Computed values

At the ωB97X-D3(BJ) level, gaseous YCl2I⁻ (doublet, anion of: dichloroiodoyttrium) shows a Hirshfeld charge q(Y) of 0.17 e, a Hirshfeld (stockholder) charge of each Cl atom of -0.39 e, a Hirshfeld charge q(I) of -0.39 e, a Hirshfeld spin density on Y of 0.93, a Hirshfeld spin population ρ_spin of each Cl of 0.02 and a Hirshfeld spin density on I of 0.03.

At the ωB97X-D3(BJ) level, gaseous YOCl⁻ (doublet, anion of: chlorooxoyttrium) shows a Hirshfeld charge q(Y) of 0.14 e, a Hirshfeld charge q(O) of -0.69 e, a Hirshfeld charge q(Cl) of -0.45 e, a Hirshfeld spin density on Y of 0.98, a Hirshfeld spin density on O of 0.00 and a Hirshfeld spin density on Cl of 0.02.

According to ωB97X-D3(BJ), gaseous Y(EtCp)2⁺ (singlet, rearranged, cation of: bis(ethylcyclopentadienyl)yttrium) has a Hirshfeld charge q(Y) of 0.61 e.

According to ωB97X-D3(BJ), gaseous YI2(OH)⁺ (doublet, rearranged, cation of: hydroxodiiodoyttrium) has a Hirshfeld charge q(Y) of 1.02 e, a Hirshfeld (stockholder) charge of each I atom of 0.09 e, a Hirshfeld spin density on Y of 0.01 and a Hirshfeld spin population ρ_spin of each I of 0.49.

According to ωB97X-D3(BJ), gaseous Y(NH2) (name: amidoyttrium) has a Hirshfeld charge q(Y) of 0.25 e and a net charge on the amido ligand from Hirshfeld population analysis of -0.25 e.

At the ωB97X-D3(BJ) level, gaseous YH2(OH) (name: dihydrido(hydroxo)yttrium) shows a Hirshfeld charge q(Y) of 0.85 e, a Hirshfeld net atomic charge of each hydrogen atom bonded only to the central yttrium atom of -0.28 e and a Hirshfeld (stockholder) charge of coordinated OH of -0.29 e.

At the ωB97X-D3(BJ) level, gaseous YFCl2⁺ (doublet, cation of: dichlorofluoroyttrium) shows a Hirshfeld charge q(Y) of 1.24 e, a Hirshfeld charge q(F) of -0.28 e, a Hirshfeld (stockholder) charge of each Cl atom of 0.02 e, a Hirshfeld spin density on Y of 0.01, a Hirshfeld spin density on F of 0.00 and a Hirshfeld spin population ρ_spin of each Cl of 0.50.

According to ωB97X-D3(BJ), gaseous YF2 (name: yttrium difluoride) has a Hirshfeld charge q(Y) of 0.72 e, a Hirshfeld (stockholder) charge of each F atom of -0.36 e, a Hirshfeld spin density on Y of 0.98 and a Hirshfeld spin population ρ_spin of each F of 0.01.

At the ωB97X-D3(BJ) level, gaseous YF2⁺ (singlet, cation of: yttrium difluoride) shows a Hirshfeld charge q(Y) of 1.57 e and a Hirshfeld (stockholder) charge of each F atom of -0.28 e.

According to ωB97X-D3(BJ), gaseous Y(EtCp)2 (name: bis(ethylcyclopentadienyl)yttrium) has a Hirshfeld charge q(Y) of 0.31 e, a Hirshfeld charge on each ethylcyclopentadienyl ligand of -0.15 e, a Hirshfeld spin density on Y of 0.83 and a Hirshfeld spin population on each ethylcyclopentadienyl ligand of 0.09.

At the ωB97X-D3(BJ) level, gaseous YCl3 (name: yttrium trichloride) shows a Hirshfeld charge q(Y) of 0.87 e and a Hirshfeld (stockholder) charge of each Cl atom of -0.29 e.

At the ωB97X-D3(BJ) level, gaseous Y(EtCp) (name: (ethylcyclopentadienyl)yttrium) (remark: a ground state's spin is unsure) shows a Hirshfeld charge q(Y) of 0.13 e and a sum of Hirshfeld atomic charges over the ethylcyclopentadienyl ligand of -0.13 e.